Calculated properties

W [Pm-3n], Si migration by the interstitial mechanism by PBEsol on r²SCAN geometries (remark: the same calculation in r2SCAN missed its lab check) -> maximum saddle-point energy along the path, referenced to the guest atom on a substitutional site 5.32 eV